| Compound | Symmetry | Theory | Result |
|---|---|---|---|
| NaBeP | #198 | r2SCAN+rVV10 | volume 17.2 Å³ per atom |
| Mn2VO4 | #76 | r2SCAN+U | calculated least direct gap 0.97 eV |